[r2SCAN] zinc-blende ZnS (F-43m, #216), magnesium in an interstitial position (Mg_i): Bader charge on Mg for defect charge state q = +2 = 1.68 e